DFT results

tetragonal Li4UO5 (I4/m), O vacancy by the study of a defect (r2SCAN, against HSE06's band edges) -> formation energy of V_O at midgap in the O-poor limit 0.55 eV
triclinic Mg2Zr5O12 (P1), O vacancy by the study of a defect (r2SCAN, against HSE06's band edges) -> formation energy of V_O at midgap in the O-poor limit -1.36 eV
cubic ordered BaHf0.5Ti0.5O3 (Fm-3m), O vacancy by the study of a defect (r2SCAN, against HSE06's band edges) -> formation energy of V_O at midgap in the O-poor limit -1.89 eV
tetragonal LaAlO3 (lanthanum aluminum oxide) (I4/mcm), O vacancy by the study of a defect (r2SCAN, against HSE06's band edges) -> formation energy of V_O at midgap in the O-poor limit -1.36 eV
monoclinic lanthanum orthotantalate (P21/c), O vacancy by the study of a defect (r2SCAN, against HSE06's band edges) -> formation energy of V_O at midgap in the O-poor limit -1.41 eV
reidite (ZrSiO4) (I41/a), O vacancy by the study of a defect (r2SCAN, against HSE06's band edges) -> formation energy of V_O at midgap in the O-poor limit 0.06 eV
rhombohedral SrLaAlZrO6 (R3), O vacancy by the study of a defect (r2SCAN, against HSE06's band edges) -> formation energy of V_O at midgap in the O-poor limit -0.72 eV